DFT results

crystal	space group	case	functional	remark	lattice thermal conductivity along the most conductive direction at room temperature (BTE, r2SCAN+U) [W/m-K]	average lattice thermal conductivity of the isotopically pure crystal at room temperature (BTE, r2SCAN+U) [W/m-K]	a-axis lattice thermal conductivity κ_lat at room temperature (r2SCAN+U, phonon BTE) [W/m-K]	lattice thermal conductivity along the b axis at room temperature (BTE, r2SCAN+U) [W/m-K]	κL along c at room temperature (r2SCAN+U, phonon BTE) [W/m-K]
HfVO4	P2/c	temperature: 300, grain: 20	r2SCAN+U	without scattering by spins	9.69	8.30	9.54	6.02	9.22
Cu2Mg(PO4)2	P21/c	temperature: 300	r2SCAN+U	without scattering by spins	2.69	2.31	1.98	2.26	2.68
TiNi4GeO8	No. 71	temperature: 300	r2SCAN+U	without scattering by spins	10.81	8.30	10.81	6.76	6.91
AlFeLa2O6	No. 14	temperature: 300	r2SCAN+U	without scattering by spins	4.93	4.39	4.93	4.76	3.48